With r2SCAN+rVV10, we obtain for C₆H₂Br₂ClF (P2₁/c) an average C Bader charge of 0.11 e, an average H Bader charge of 0.12 e, an average Br Bader charge of -0.03 e, an average Cl Bader charge of -0.19 e and an average F Bader charge of -0.68 e.
Calculations on LaScCu₂Ge₂ (P-3m1) with r2SCAN yield a NN Cu–Ge separation of 2.46 Å, a NN Sc–Cu separation of 2.78 Å and a NN La–Ge separation of 3.19 Å.
With r2SCAN, we obtain for ScZnAl (Immm) an absorption cross section per particle volume (C_abs/V) for a small sphere immersed in water, 400 to 700 nm of 18 μm²/μm³ and an absorption cross section per particle volume (C_abs/V) for a small sphere immersed in water, 700 to 1350 nm of 6.5 μm²/μm³.
With r2SCAN, we obtain for NbV4Ga (Cmmm) a B0 of 124 GPa.
With r2SCAN+U, we obtain for MnSn₂F₆ (C2/c) a magnetic moment per atom of 0.56 μ_B/atom.
Calculations on Rb3La3PaS8 (R-3m) with r2SCAN+rVV10 yield an average Rb Bader charge of 0.81 e, an average La Bader charge of 1.93 e, an average Pa Bader charge of 2.24 e and an average S Bader charge of -1.31 e.
With r2SCAN+rVV10, we obtain for C₄H₁₀BrNO (P2₁/c) an enthalpy of formation of -0.32 eV/atom.
Calculations on Ca₆PdZn₅ (Cmmm) with r2SCAN yield an enthalpy of formation of -0.29 eV/atom.
With r2SCAN, we obtain for Nb2AuB2 (Cmmm) an average Nb Bader charge of 1.38 e, an average Au Bader charge of -1.03 e and an average B Bader charge of -0.86 e.
With r2SCAN+rVV10, we obtain for Sr₂RhAl (R3m) a B0 of 29 GPa.
Calculations on Fe₂NiPd (P4/mmm) with r2SCAN yield a magnetic moment per atom of 1.75 μ_B/atom.
Calculations on Cs2Hg2SnBr4 (I4/mmm) with r2SCAN+rVV10 yield a mean atoms-in-molecules (AIM) basin volume for Cs of 37.3 Å3, a mean atoms-in-molecules (AIM) basin volume for Hg of 32.8 Å3, a mean atoms-in-molecules (AIM) basin volume for Sn of 22.4 Å3 and a mean atoms-in-molecules (AIM) basin volume for Br of 37.7 Å3.
With r2SCAN, we obtain for Rb₃Li₂HgF₈ (P-3m1) an enthalpy of formation of -2.50 eV/atom.
With r2SCAN, we obtain for Ta₂W (P-3m1) an average volume per atom of 17.2 Å3/atom.
With r2SCAN, we obtain for Ta₃WMo₂ (P4/mmm) an interband contribution to ε2 at 0.5 eV of 40, an interband contribution to ε2 at 0.75 eV of 31, an interband contribution to ε2 at 1 eV of 26, an interband contribution to ε2 at 1.25 eV of 26, an interband contribution to ε2 at 1.5 eV of 24 and an interband contribution to ε2 at 2 eV of 15.
With r2SCAN, we obtain for LiAc₂IrO₆ (R-3) a computed minimum direct band gap of 0.16 eV and a computed Eg^SOC of 0.00 eV.
Calculations on W₈Mn (I4/mmm) with r2SCAN yield a tungsten 5d density of states at the Fermi energy per eV per tungsten atom of 0.39 and a manganese 3d density of states at the Fermi energy per eV per manganese atom of 0.67.
Calculations on Ba₅Nb₅O₁₄ (P2/m) with r2SCAN yield a B0 of 159 GPa.
With r2SCAN+rVV10, we obtain for NiSeS (P3m1) a nickel 3d density of states at the Fermi energy per eV per nickel atom of 0.49, a selenium 4p density of states at the Fermi energy per eV per selenium atom of 0.38 and a sulfur 3p density of states at the Fermi energy per eV per sulfur atom of 0.32.
With r2SCAN, we obtain for Zr5FeBi3 (P-62m) a magnetic moment per atom of 0.00 μ_B/atom.
Calculations on Sc₃Zr₃CuTe₂ (P-62m) with r2SCAN yield an interband contribution to ε2 at 3 eV of 12 and an interband contribution to ε2 at 5 eV of 11.
With r2SCAN+rVV10, we obtain for Cs₂KAmBr₆ (Fm-3m) a NN Am–Br separation of 2.83 Å, a NN K–Br separation of 3.05 Å and a NN Cs–Br separation of 4.16 Å.
Calculations on Sc₃OsO (Cmcm) with r2SCAN yield an absorption cross section per particle volume (C_abs/V) for a small sphere immersed in water, 400 to 700 nm of 12 μm²/μm³ and an absorption cross section per particle volume (C_abs/V) for a small sphere immersed in water, 700 to 1350 nm of 5.5 μm²/μm³.
Calculations on CeAuAl (Pnma) with r2SCAN yield a number of electrons in occupied 3p states per Al atom of 2.3 and a centre of gravity of the occupied Al 3p states with respect to the Fermi energy of -2.34 eV.
Calculations on Sr₃CaV₄O₁₂ (P2/m) with HSE06 yield a computed band-gap energy of 1.51 eV.
Calculations on K₂FePt₂O₆ (C2/m) with r2SCAN+U yield a conduction-band effective mass of 1.90 m_e.
With r2SCAN+SOC, we obtain for Rb3InO3 (C2/m) a r2SCAN Eg w/ SOC of 2.47 eV.
With HSE06, we obtain for Sr3FeTiO7 (I4mm) a computed band-gap energy of 0.00 eV.
Calculations on Sc5Hf2Zr4 (C2/m) with r2SCAN yield an absorption cross section per particle volume (C_abs/V) for a small sphere immersed in water, 400 to 700 nm of 15 μm²/μm³ and an absorption cross section per particle volume (C_abs/V) for a small sphere immersed in water, 700 to 1350 nm of 5.7 μm²/μm³.
With r2SCAN, we obtain for A15 Nb₃Au a niobium site moment of 0.14 μ_B and a gold site moment of 0.04 μ_B.
With r2SCAN shifted to the HSE06 gap, we obtain for BiIn₂RuO₈ (Cmmm) a RI at 589 nm (along a) of 3.14, an index of refraction along b at a wavelength of 589 nm of 2.32 and a c-axis refractive index at 589 nm of 3.34.
With r2SCAN+U, we obtain for V₂SbO₆ (P4₂nm) a convex hull distance ΔE_hull of 0.0 meV atom⁻¹, a crystallographic density Dx of 5.57 g cm⁻³ and a formation energy per atom including spin-orbit coupling of -2.214 eV/atom.